crystal; space group; functional; unscreened plasma frequency [eV]; r.m.s. Fermi speed [×10⁵ m/s]; interconnect figure of merit ρλ [×10⁻¹⁶ Ω m²]; minimum plasma energy ħω_p [eV]; maximum plasma energy ħω_p [eV]; resistivity × MFP along the best axis [×10⁻¹⁶ Ω m²]
SrCaZnSi3; Fmmm; DFT-r2SCAN; 3.38; 5.10; 23.3; 2.25; 3.87; 18.8